Calculated properties

compound, space group, system, functional, calculated band gap [eV], measured
TaMo3Se3Te5, P3m1, -, LDA, 0.00, -
B-Ta2O5, C2/c, biaxially strained by +2% in the (100) plane, evGW@r2SCAN, 5.35, unstrained Ta2O5 (phase not stated): band gap = 4.0 eV (approximate)
Sn3Zn2CdS3Se3, Cm, -, HSE06, 1.08, -
CdHg3Sn2Si2P8, C2, -, PBEsol, 0.00, -
PbSiGe2, Amm2, uniaxial [100] strain of +1.6%, HSE06, 0.00, -
Ti2Si5C7, R3m, "-2.25% equibiaxial strain in (0001), other strain components zero", PBEsol, 0.95, -
SrLuFe2O5, P4/mmm, -, PBEsol+DMFT, 0.00, -
Ti3NiS6, R-3, biaxially strained by +1.6% in the (0001) plane, LDA, 0.00, "unstrained Ni0.3333TiS2 (alloy): band gap = 0 eV (a metal, no gap)"